DFT results

[PET-OMAD-S (machine-learned potential)] fluorite-type strontium dichloride, P = 0.5 GPa (remark: without LO-TO splitting): highest-frequency Γ mode without LO–TO splitting = 182 cm-1
[PBEsol] ordered GeS0.5Te0.5 (R-3m): V/N = 22.2 A^3/atom
[PBEsol] YGaN2 (P-4m2): lattice constant a = 3.459 Å, c = 4.831 Å, theoretical density = 5.363 g cm⁻³, avg. NN distance rNN = 2.065 Å
[PBEsol] Na2HgI4 (P-42m): V/N = 42.1 A^3/atom
[PBEsol] HfMoCP (P3m1): V/N = 13.4 A^3/atom
[PBE] pyrite iron disulphide (Pa-3), P = 10 GPa: me* = 0.34 mₑ
[PBE+D3] delafossite silver indium oxide, +2.4% biaxial strain parallel to (0001): me* = 0.31 mₑ
[PBE] sphalerite (zinc(II) sulfide), P = 2.5 GPa: me* = 0.18 mₑ [experimental value: ZnS (cubic, F-43m) at ambient pressure: electron mass 0.34 m_e]